Formula	Symmetry	Functional	Result	experiment
Heusler Co2NbAl	-	LDA	density 7.94 g/cm³; states at Fermi level 0.71 per eV per atom	-
orthorhombic PbMn2O4	Ama2	r2SCAN+U+rVV10	density 7.33 g/cm³; energy above competing phases 56 meV/atom	-
monoclinic Cs2AuTaS4	C2	r2SCAN+rVV10	density 5.17 g/cm³; cohesive energy 4.45 eV/atom	-
trigonal PbPd2O6	P-31m	r2SCAN+rVV10	density 7.64 g/cm³; energy above competing phases 83 meV/atom; cohesive energy 3.83 eV/atom	-
rhombohedral MnInCl3	R-3	r2SCAN+rVV10	density 3.33 g/cm³; energy above competing phases 45 meV/atom; cohesive energy 3.38 eV/atom	-
cubic CaLu2Se4	Fd-3m	r2SCAN+rVV10	density 5.77 g/cm³; energy above competing phases 76 meV/atom; cohesive energy 5.26 eV/atom	CaLu2Se4 (rhombohedral): density = 6.1 g/cm³ (X-ray)
monoclinic lanthanum cobalt manganite (La2CoMnO6)	C2/m	GGA-PBE	density 6.83 g/cm³; energy above competing phases 5 meV/atom; cohesive energy 6.06 eV/atom; states at Fermi level 0.23 per eV per atom	-
triclinic Mn4O7	P-1	r2SCAN+U	density 5.00 g/cm³	-
C15 PrPt2	-	GGA-PBE	density 14.65 g/cm³; states at Fermi level 0.29 per eV per atom	-
orthorhombic Li2BaAs2	Immm	HSEsol	density 4.59 g/cm³; energy above competing phases 273 meV/atom	-
orthorhombic Mn2VO4	Imma	r2SCAN+U	density 4.69 g/cm³; energy above competing phases 17 meV/atom	-
orthorhombic CaAcV2O6	Imm2	r²SCAN	density 6.64 g/cm³; energy above competing phases -1 meV/atom; cohesive energy 6.36 eV/atom; states at Fermi level 0.26 per eV per atom	-
Fe2AlB2 MAB phase	-	r²SCAN	density 5.88 g/cm³; cohesive energy 5.37 eV/atom; states at Fermi level 0.131 per eV per atom	-
triclinic Pd7Ga2	P-1	GGA-PBE	density 10.77 g/cm³; energy above competing phases 24 meV/atom; cohesive energy 3.89 eV/atom; states at Fermi level 0.45 per eV per atom	-
monoclinic Ti4N5	C2/m	r²SCAN	density 4.67 g/cm³; energy above competing phases -12 meV/atom; cohesive energy 6.48 eV/atom; states at Fermi level 0.21 per eV per atom	-
tetragonal VRh3Ir4	P4/mmm	r²SCAN	density 16.95 g/cm³; energy above competing phases 34 meV/atom; cohesive energy 6.44 eV/atom; states at Fermi level 0.89 per eV per atom	-
tetragonal TmBi2O4I	P4/mmm	r2SCAN+rVV10	density 9.01 g/cm³; energy above competing phases -48 meV/atom	-
tetragonal chromium(II) oxide (CrO)	P42/mmc	PBE+U	density 4.59 g/cm³	-
CeCoAl	C2/m	r²SCAN	density 6.79 g/cm³; cohesive energy 4.56 eV/atom; states at Fermi level 0.71 per eV per atom	-
orthorhombic Mn3Ir4	Cmmm	r²SCAN	density 16.16 g/cm³; energy above competing phases 17 meV/atom; cohesive energy 5.85 eV/atom; states at Fermi level 0.59 per eV per atom	-
FeO	Cmcm	r2SCAN+U	density 5.82 g/cm³; energy above competing phases 94 meV/atom	FeO (wüstite, NaCl type, Fm-3m): density = 5.7 g/cm³ (iron-deficient Fe1-xO)
monoclinic LiAuSe2	C2/m	r²SCAN	density 6.72 g/cm³; energy above competing phases 27 meV/atom; cohesive energy 3.09 eV/atom; states at Fermi level 0.10 per eV per atom	-
tetragonal Rb3TiCl2F4	P4/mmm	r²SCAN	density 3.35 g/cm³; energy above competing phases 21 meV/atom; cohesive energy 4.28 eV/atom	-
orthorhombic BaGa2Se4	Cccm	r2SCAN+rVV10	density 4.91 g/cm³; energy above competing phases -39 meV/atom; cohesive energy 4.00 eV/atom	density = 4.78 g/cm³ (SrAl2Se4 type, directly measured density)